1. Ag₃SiTe₄ (I-42m): PET-OMat-S (machine-learned potential) atomic volume 31.2 Å³ per atom
2. Ta₂Cr (I4/mmm): DFT (r2SCAN) cell length a 3.123 Å, unit-cell edge length c 9.728 Å, crystallographic density Dx 14.48 g/cm^3, mean nearest-neighbor separation 2.670 Å